Computed values

DFT-r2SCAN run on extra Ga atom at an interstitial site near the amorphous Al2O3/amorphous InGa3Zn2O8 interface, depth 1.8 Å in amorphous InGa3Zn2O8 measured from interface 1, bonds to 4 O in the +3 charge state and to 3 O and 1 Zn in the +1 state (remark: one site in one model; one charge is only metastable; the glass itself may hold the carrier; includes a wider rearrangement of the stack; not converged with the cell's size; an unsure charge correction; its depth differs with its charge; the same calculation in HSE06 missed its lab check) finished: transition level above valence band of amorphous InGa3Zn2O8 (+3/+2) = 2.35 eV, transition level above valence band of amorphous InGa3Zn2O8 (+3/+1) = 1.86 eV